Simulation summary

crystal & space group & system & theory & E_vac − E_CBM [eV] \\
\hline
InTe (indium telluride) & P6₃/mmc, #194 & 2D form, layer number N = 1 & r2SCAN+rVV10 & 3.7 \\